DFT results

* BaSnF4 [P4/nmm], -2.4% biaxial strain in the (001) plane: PBE+D3(BJ) lattice strain Δd/d_0 of the (001) planes 3.079 %
* tetragonal Fe2Si3 [#116], fixed Ru2Si3 cell: GGA-PBEsol mean NN distance 2.318 Å, mean radius of the first coordination shell around the iron site 2.599 Å